Calculated properties

crystal & symmetry & system & functional & remark & result \\
\hline
Hf$_3$S$_2$SeTe$_3$ & R3 & sheet, 4 layers & optB88-vdW & - & electronic DOS in a window of about ±0.2 eV centered on the Fermi energy 0.151 states/eV per atom \\
Ba3NF3 & P21/m & (010) surface, 10.0 Å film & r²SCAN+D3(BJ)-ATM+SOC & - & EA 0.92 eV \\
MnAgAl$_2$ & P4/mmm & (1 1 0) surface plane, 5.9 Å film & DFT (r2SCAN) & - & surface energy 1.39 J/m² \\
Mg$_3$Co$_4$Si$_4$ & I$\bar{4}$3m & Cd replacing Mg, 1 in 12 & hybrid DFT (HSE06) & - & electronic DOS in a window of about ±0.4 eV centered on the Fermi energy 0.287 states/eV per atom \\
KPO$_2$H$_2$ & C2/c & neutral O vacancy, 24-atom cell, from the pure elements & BLYP & doubtful: it includes the strain energy of another functional's geometry & formation energy 3.87 eV \\
Sc$_2$NiGa & P4/mmm & (1 1 0) surface plane, 6.8 Å film & DFT (r2SCAN) & - & average nearest-neighbor distance 2.710 Å; film thickness (nucleus to nucleus) 4.839 Å; smallest interatomic separation 2.505 Å \\
ZrTi$_6$Sn$_3$Si & R3m & - & PET-OMAD-S (machine-learned potential) & - & isotropic aggregate V$_S$ 2.864 km/s; θ$_D$ from the mean sound velocity 364.6 K \\
ordered In$_{0.25}$Ga$_{0.75}$Se & Pm$\bar{3}$m & - & DFT (r2SCAN) & - & mass per unit volume 6.084 g cm⁻³; average nearest-neighbor distance 2.795 Å; a-axis length 5.590 Å; mean separation ⟨d⟩ between indium and its 6 closest neighbors 2.795 Å; mean separation ⟨d⟩ between gallium and its 6 closest neighbors 2.795 Å \\